compound  case  method  remark  result
monoclinic P21/c ZrO2 co-doped with Sr (6.25%) and W (6.25%) on the cation sublattice  0 GPa, Zr28Sr2W2O64 quasirandom supercell, single configuration  r2SCAN+rVV10  -  mean strain-clamped static permittivity, electronic plus ionic 21.6; lowest principal clamped static permittivity ε^S 17.3; intermediate principal clamped static permittivity ε^S 23.1; maximum principal value of the clamped static dielectric tensor (constant strain) 24.4
charge-compensated Gd/Si co-doped polar orthorhombic Hf0.5Zr0.5O2 (Pca2_1) with Gd on 12.5% and Si on 6.25% of cation sites and vacancies on 3.12% of O sites  0 GPa, Hf13Zr13Gd4Si2O62 quasirandom supercell, single configuration  DFT-PBEsol  a more distorted form of the stress-free polar phase is lower  mean strain-clamped static permittivity, electronic plus ionic 26.4; long-axis (a) static dielectric constant, strain-clamped 21.9; constant-strain static dielectric constant, b-axis component 27.0; ε_c at fixed strain (static, polar axis) 30.2
(Ta, N) co-substituted perovskite BaZrO3 (1 Ta on Zr sites and 1 N on O sites per 8 formula units)  stress-free P4 cell, most stable ordering found, pseudocubic frame with a ≤ b ≤ c, single-domain state at 0 K, strain held fixed  DFT-PBEsol  the same calculation in r2SCAN+rVV10 missed its lab check  average static dielectric constant 61.4; static dielectric tensor component ε_aa 65.0; static dielectric tensor component ε_bb 65.0; static permittivity ε_c 54.2
tetragonal (P42/nmc) Hf0.75Zr0.25O2 with Al on 6.25% of the cation sites and compensating vacancies on 1.56% of the O sites  stress-free, one quasi-random Hf23Zr7Al2O63 cell  DFT (LDA)  the same calculation in r2SCAN+rVV10 missed its lab check; the tetragonal cell is distorted, and is tetragonal only on average; the cell is held, and may deform if free  mean strain-clamped static permittivity, electronic plus ionic 38.8; lowest principal clamped static permittivity ε^S 22.1; intermediate principal clamped static permittivity ε^S 42.2; maximum principal value of the clamped static dielectric tensor (constant strain) 52.2
(Ba, Hf) co-substituted perovskite SrTiO3 (4 Ba on Sr sites and 4 Hf on Ti sites per 8 formula units)  one SQS, relaxed to zero stress, SG Cc, axes pseudocubic with a ≤ b ≤ c, single-domain state at 0 K, constant-strain  r2SCAN+rVV10 with PBEsol's Born charges and ε∞  this method missed its lab check; omits the quantum motion that keeps real SrTiO3 non-polar  average static dielectric constant 49.5; static dielectric tensor component ε_aa 55.3; static dielectric tensor component ε_bb 46.7; static permittivity ε_c 46.7
polar orthorhombic (Pca21) ZrO2 with Tb on 18.8% of the cation sites and compensating vacancies on 4.69% of the O sites  0 GPa, Zr26Tb6O61 quasirandom supercell, single configuration  DFT-PBEsol  the polar phase is strongly distorted; a more distorted form of the stress-free polar phase is lower  mean strain-clamped static permittivity, electronic plus ionic 29.6; long-axis (a) static dielectric constant, strain-clamped 24.4; constant-strain static dielectric constant, b-axis component 28.3; ε_c at fixed strain (static, polar axis) 36.0
Hf0.5Zr0.5O2 in the tetragonal P42/nmc phase with 12.5% scandium and 6.25% molybdenum substitution on the cation sublattice  0 GPa, Hf13Zr13Sc4Mo2O64 quasirandom supercell, single configuration  DFT (LDA)  the same calculation in r2SCAN+rVV10 missed its lab check  mean strain-clamped static permittivity, electronic plus ionic 36.3; lowest principal clamped static permittivity ε^S 24.0; intermediate principal clamped static permittivity ε^S 39.5; maximum principal value of the clamped static dielectric tensor (constant strain) 45.3